Sc5O7 (3 1 1) (C2/m) by r2SCAN meta-GGA → surface energy per unit area 1.1 J/m²
In5As3S3 (Pmm2), (110) surface by r2SCAN meta-GGA → surface energy per unit area 0.6 J/m²
ScSiH (1 3 0) (Cmcm) by r2SCAN meta-GGA → surface energy per unit area 0.9 J/m²
Zr2NiGa3 (3 1 -2) (Cm), no spin by r2SCAN meta-GGA → surface energy per unit area 1.6 J/m²
Ti3Pt (3 1 0) (Pm-3n) by r2SCAN meta-GGA → surface energy per unit area 2.3 J/m²
Mg2CdTeSe2 (0 1 0) (Cmc21) by r2SCAN meta-GGA → surface energy per unit area 0.4 J/m²
CsSbTeO6 (1 0 1) (Imma) by r2SCAN meta-GGA → surface energy per unit area 1.0 J/m²
YSbO4 (0 0 1) (P-1) by r2SCAN meta-GGA → surface energy per unit area 1.2 J/m²
AgPtPS2 (Cmc21), (130) surface by r²SCAN+rVV10 → surface energy per unit area 0.9 J/m²
Mg3Ag2Ga9 (1 0 0) (Immm) by r2SCAN meta-GGA → surface energy per unit area 0.7 J/m²
CuIn2AsTe2 (1 1 6) (I-4m2) by r²SCAN+rVV10 → surface energy per unit area 0.5 J/m²
Li5Mg2Ag5 (C2/m), (110) surface by r2SCAN meta-GGA → surface energy per unit area 0.8 J/m²
Sb8S3 (01-15) (R-3m) by r²SCAN+rVV10 → surface energy per unit area 0.5 J/m²
Fe13Ge2 (0 0 1) (C2/m) by r2SCAN meta-GGA → surface energy per unit area 2.1 J/m²
Lu2Se (P63/mmc), (10-12) surface by r²SCAN+rVV10 → surface energy per unit area 1.2 J/m²
orthorhombic MoF6 (1 1 1) by r²SCAN+rVV10 → surface energy per unit area 0.1 J/m²
ZrCu4Ag (2 1 0) (F-43m) by DFT (PBEsol) → surface energy per unit area 2.0 J/m²
Nd2NiO4 (P42/ncm), (111) surface by r2SCAN meta-GGA → surface energy per unit area 1.2 J/m²
perovskite TmRhO3 (1 1 0) by r²SCAN+rVV10 → surface energy per unit area 2.4 J/m²
Tm2S3 (3 0 1) (Pnma) by r²SCAN+rVV10 → surface energy per unit area 1.0 J/m²
BeHgSn2As4 (0 0 1) (I-42m) by r²SCAN+rVV10 → surface energy per unit area 0.7 J/m²
BaCaCoN2 (C2/m), (11-2) surface by r2SCAN meta-GGA → surface energy per unit area 0.7 J/m²
BeCdGe2As4 (I-4), (100) surface by r²SCAN+rVV10 → surface energy per unit area 0.8 J/m²
Ca2GeO4 (P21/c), (010) surface by r2SCAN meta-GGA (remark: perhaps lowered by a distortion) → surface energy per unit area 0.9 J/m²